Calculated properties

We ran rSCAN on hexagonal In₂CuGeO₆ in P-6m2 and found that its computed bandgap energy is 0.00 eV.
We ran DFT-LDA on trigonal AlGaYN₃ in P3m1 and found that its reciprocal of the direction-averaged inverse hole effective mass is 1.032 mₑ.
We ran GGA-PBEsol on orthorhombic AlInPAs in Pmm2 and found that its formation energy per atom is -0.34 eV/atom.
We ran GGA-PBEsol on ScInN2 in R-3m (+2% biaxial strain in the (10-10) plane) and found that its computed smallest direct gap is 1.940 eV.
We ran GGA-PBE on ZnGeAs2 in P-4m2 and found that its bulk elastic modulus is 59 GPa.
We ran revTPSS on hexagonal ReWS₂Se₂ in P-6m2 and found that its density of states N(E) averaged over approximately E_F ± 0.2 eV is 0.386 states/eV per atom.
When monoclinic NbTaO₄ in P2₁/c is calculated with SevenNet-l3i5 (machine-learned potential), the softest optical mode frequency at q = 0 (negative if unstable) is -128.4 cm^-1.
When tetragonal SnZnO₂ in P4mm is calculated with r²SCAN (remark: doubtful), the reciprocal of the direction-averaged inverse hole effective mass is 0.878 mₑ.
When cubic Ti₈CaSr₇O₂₄ in Pm-3m ((111)-plane biaxial strain: +1%) is calculated with rigid-ion Morse (force field), the total energy per atom referenced to zero strain is 2.767 meV/atom and the mean in-plane stress (negative in compression) is 3.628 GPa.
When trigonal MnAs₂O₆ in P-31m is calculated with SevenNet-0 (machine-learned potential), the volume per atom is 11.0 Å³ per atom.
When Mg2AsCl in R3m is calculated with PBE+D3(BJ), the density is 2.588 g/cm^3, the average nearest-neighbor distance ⟨d_NN⟩ is 2.525 angstrom, the cell length a is 4.355 angstrom, the unit-cell parameter c is 18.63 angstrom and the mean distance d_avg of the 3 nearest atoms from the Cl site is 2.641 angstrom.
When tetragonal MgTe₃ in P-42₁m is calculated with GGA-PBEsol (remark: doubtful), the static dielectric constant ε_0 is 29.9.
We ran GGA-PBEsol on K2CaC2O6 in R-3m (+1.5% uniaxial strain along [1-100]) and found that its unit-cell parameter c is 17.89 angstrom, its density is 2.621 g/cm^3, its average nearest-neighbor distance ⟨d_NN⟩ is 1.664 angstrom, its smallest first-neighbour distance of oxygen is 1.297 angstrom, its longest O bond length in the first coordination shell is 1.297 angstrom and its mean ε_trans is -0.476 %. In experiments on unstrained K2CaC2O6 (bütschliite, R-3m), a = 5.38, c = 18.12 Å and the density is 2.61 g/cm³ (X-ray density).
We ran vdW-DF2 on orthorhombic NiFeB₂ in Amm2 (+2.25% shear deformation between [001] and [010]) and found that its density of states N(E) averaged over approximately E_F ± 0.2 eV is 0.374 states/eV per atom, its mean Fermi speed is 3.573 10⁵ m/s, its spin polarization around the Fermi energy is 12.56 % and its maximum local spin moment is 1.185 μB.
When tetragonal Nb₂SnPbO₆ in P4/mmm ((100)-plane biaxial strain: +2.4%) is calculated with GGA-PBE, the density of states N(E) averaged over approximately E_F ± 0.2 eV is 0.430 states/eV per atom.
When cubic Ga₄FeZnO₈ in F-43m (pressurized to 9 GPa) is calculated with SevenNet-0 (machine-learned potential), the volume per atom is 10.4 Å³ per atom.
When AgGeF6 in P-1 is calculated with WC, the softest optical mode frequency at q = 0 (negative if unstable) is 99.74 cm^-1.
When a sheet of CaPb3I8 (+1.5% biaxial strain in its plane) is calculated with PBE+D3(BJ), the ionization energy is 6.54 eV.
When GeSi14C in P3m1 (+1.6% uniaxial strain along [11-20]) is calculated with PET-OMat-S (machine-learned potential), the total energy per atom referenced to zero strain is 1.997 meV/atom and the uniaxial stress σ (positive in tension) is 2.120 GPa.
We ran r²SCAN on rhombohedral lithium nickel dioxide in R-3m (pressurized to 10 GPa) and found that its density of states N(E) averaged over approximately E_F ± 0.2 eV is 0.537 states/eV per atom, its mean Fermi speed is 1.833 10⁵ m/s, its spin polarization around the Fermi energy is 100 % and its maximum local spin moment is 0.915 μB.
When trigonal Ga₃InSe₂S₂ in P3m1 ([1-100] axis strained uniaxially by +3%) is calculated with r2SCAN+D4, the computed bandgap energy is 1.26 eV.
When monoclinic TiSi₂O₆ in C2 ((100)-plane biaxial strain: -1%) is calculated with GGA-PBE (remark: doubtful), the reciprocal of the direction-averaged inverse hole effective mass is 3.040 mₑ.
We ran HSE on trigonal Ti₃SrBa₂O₉ in P3m1 and found that its computed smallest direct gap is 4.063 eV.
When monoclinic VTaO₅ in Pm (using the TaNbO₅ cell parameters) is calculated with GGA-PBEsol, the average nearest-neighbor distance ⟨d_NN⟩ is 1.857 angstrom and the mean distance d_avg of the 6 nearest atoms from the V site is 1.977 angstrom.